Calculated properties

According to r2SCAN+SOC, a neutral Al vacancy (site 2 of 3) in IrRh4Al5 (space group P4/mmm) (40-atom cell, from the pure elements) has a formation energy of 2.41 eV.

At the r2SCAN+D3(BJ)-ATM level, neutral interstitial silver in N6 Zn1 (space group P1, triclinic) (28-atom cell, Zn-rich) (remark: doubtful: it includes the strain energy of another functional's geometry) shows a formation energy of 2.84 eV.

According to PBEsol, a neutral barium monovacancy (site 1 of 2) in Ba3 Nb2 O9 Sc1 (space group P-3m1, trigonal) (30-atom cell, from the pure elements) has a formation energy of 3.78 eV.

According to PBEsol, the neutral magnesium self-interstitial in Mg1 Ni1 Si1 (space group P4/nmm, tetragonal) (48-atom cell, from the pure elements) (remark: doubtful: a label or description may not fit the structure that was computed) has a formation energy of 1.11 eV.

According to HSE06, a neutral silicon monovacancy in Mg1 Pt2 Si2 Sr1 (space group P-3m1, trigonal) (54-atom cell, from the pure elements) (remark: doubtful: it includes the strain energy of another functional's geometry) has a formation energy of 1.34 eV.

According to HSE06, a neutral carbon-on-boron antisite in B2 C1 La1 (space group R-3m, rhombohedral) (48-atom cell, from the pure elements) (remark: doubtful: it includes the strain energy of another functional's geometry) has a formation energy of 0.76 eV.

At the SevenNet-0+D3(BJ) (machine-learned potential) level, a neutral oxygen monovacancy in La1 O1 Sb1 Zn1 (space group R-3m, rhombohedral) (32-atom cell, from the pure elements) shows a formation energy of 5.56 eV.

According to PBEsol, a neutral Zn vacancy in Sc4IrCu2Zn (space group R-3m) (32-atom cell, from the pure elements) has a formation energy of 1.42 eV.

At the r²SCAN level, a neutral gallium-on-phosphorus antisite (site 2 of 3) in Al2 Ga2 N1 P3 (space group P1, triclinic) (32-atom cell, from the pure elements) shows a formation energy of 3.05 eV.

According to r2SCAN+SOC, a neutral iridium-on-yttrium antisite in Ca1 Ir4 Y1 (space group F-43m, cubic) (24-atom cell, from the pure elements) (remark: doubtful: it includes the strain energy of another functional's geometry) has a formation energy of 4.57 eV.

At the PBEsol level, a neutral hafnium monovacancy (site 1 of 2) in C1 Hf2 Sn1 (space group R3m, rhombohedral) (28-atom cell, from the pure elements) shows a formation energy of 4.45 eV.

According to r2SCAN+SOC, a neutral iridium monovacancy (site 1 of 3) in Au1 Ir5 Zn6 (space group Immm, orthorhombic) (24-atom cell, from the pure elements) (remark: doubtful: it includes the strain energy of another functional's geometry) has a formation energy of 0.12 eV.

According to HSE06, neutral interstitial hydrogen in Nb1 O4 V1 (space group Pmma, orthorhombic) (24-atom cell, from the pure elements) (remark: doubtful: it includes the strain energy of another functional's geometry) has a formation energy of 1.32 eV.

According to HSE06, a neutral palladium monovacancy in Au1 Pd2 (space group I4/mmm, tetragonal) (27-atom cell, Pd-rich) (remark: doubtful: it includes the strain energy of another functional's geometry) has a formation energy of 1.34 eV.

According to r²SCAN, the neutral niobium self-interstitial in monoclinic FeNbO4 (space group P2/c, monoclinic) (24-atom cell, from the pure elements) (remark: doubtful: a label or description may not fit the structure that was computed) has a formation energy of -1.43 eV.

According to PBEsol, a neutral Cl vacancy in Rb2ThCl2I4 (space group C2/m) (36-atom cell, from the pure elements) has a formation energy of 4.26 eV.

According to r²SCAN, a neutral potassium monovacancy in I4 K2 Te1 (space group I4/mmm, tetragonal) (28-atom cell, from the pure elements) has a formation energy of 3.65 eV.

According to PET-OMat-S (machine-learned potential), a neutral boron-on-antimony antisite (site 2 of 3) in As1 B6 P2 Sb3 (space group P3m1, trigonal) (48-atom cell, from the pure elements) has a formation energy of 1.13 eV.

According to PBEsol, a neutral ruthenium-on-aluminum antisite (site 2 of 6) in Al6 Ir1 Ni1 Ru4 (space group P4mm, tetragonal) (48-atom cell, from the pure elements) has a formation energy of 2.74 eV.

At the HSE06 level, a neutral Mg vacancy in Mg2Ga5 (space group I4/mmm) (28-atom cell, Mg-rich) (remark: doubtful: it includes the strain energy of another functional's geometry) shows a formation energy of 1.00 eV.

According to PBEsol, neutral interstitial neon in Co1 O6 Ra1 Te1 (space group P312, trigonal) (27-atom cell, from the pure elements) has a formation energy of 0.71 eV.

At the r2SCAN-L level, a neutral gallium monovacancy (site 3 of 4) in Al1 As1 Ga2 P2 (space group P1, triclinic) (24-atom cell, from the pure elements) (remark: doubtful) shows a formation energy of 4.00 eV.

At the MS-PBEl level, a neutral gallium monovacancy (site 1 of 2) in Ca1 Ga4 (space group P-1, triclinic) (25-atom cell, Ga-rich) (remark: doubtful: it includes the strain energy of another functional's geometry) shows a formation energy of 0.63 eV.

At the PBEsol level, a neutral cobalt monovacancy in Ca1 Co1 Ge2 Mn1 (space group I-4m2, tetragonal) (25-atom cell, from the pure elements) shows a formation energy of 1.50 eV.

According to PET-OMat-S (machine-learned potential), a neutral zirconium monovacancy (next to 3 Se and 3 Te) in Pt1 Se2 Te2 Zr1 (space group P3m1, trigonal) (36-atom cell, from the pure elements) (remark: doubtful: it includes the strain energy of another functional's geometry) has a formation energy of 4.49 eV.

According to r2SCAN+D3(BJ), a neutral selenium-on-sulfur antisite (next to 3 Ta) in Hf1 S2 Se2 Ta1 (space group P3m1, trigonal) (24-atom cell, from the pure elements) has a formation energy of 0.43 eV.

According to PBEsol, a neutral iridium-on-chromium antisite in Cr1 Ir1 Pt2 (space group P4/mmm, tetragonal) (32-atom cell, from the pure elements) has a formation energy of 1.58 eV.

At the r2SCAN+rVV10 level, a neutral selenium monovacancy (site 2 of 3) in ordered Mg0.125Zn0.875S0.625Se0.375 (space group P3m1, trigonal) (48-atom cell, from the pure elements) shows a formation energy of 3.59 eV.

At the PBEsol level, a neutral bromine monovacancy (4-fold site) in Ag1 Br3 Rb1 (space group I4/m, tetragonal) (30-atom cell, from the pure elements) shows a formation energy of 0.84 eV.

According to PBEsol, a neutral gallium-on-lanthanum antisite in Ga1 La1 N1 Pt1 (space group P4/nmm, tetragonal) (32-atom cell, from the pure elements) has a formation energy of 4.34 eV.

At the PET-OMat-S (machine-learned potential) level, a neutral sulfur-on-selenium antisite (site 2 of 7) in ordered TiPtS0.5Se3.5 (space group P3m1, trigonal) (36-atom cell, from the pure elements) (remark: doubtful: it includes the strain energy of another functional's geometry) shows a formation energy of -0.21 eV.

According to r2SCAN+SOC, a neutral Rh-on-Nb antisite (next to 2 Nb, 2 Rh and 4 Ta) in Ta2Nb5Rh (space group I4/mmm) (32-atom cell, from the pure elements) (remark: doubtful: it includes the strain energy of another functional's geometry) has a formation energy of -0.53 eV.